PBE+D3(BJ) gives a sheet of TiSn2Se6 [R-3] (2 layers) (remark: doubtful) a density of states N(E) averaged over approximately EF ± 0.2 eV of 0.268 states/eV per atom.
SevenNet-0+D3(BJ) (machine-learned potential) gives Ti₂SnSiO₈ [I4̄m2] an E_f of -2.44 eV per atom.
PBE predicts that the (100) face of LaNi₂As₂ [P4/nmm] (4.2 Å thin film) has a vacuum work function of 3.81 eV.
r2SCAN gives V substituting for Hf in cubic SrHfO3 [Pm-3m] (1 in 8) (remark: doubtful: the cell's symmetry or starting geometry may have kept it from a lower structure) a mean dopant–neighbour distance over the 6 closest atoms of 1.968 Å.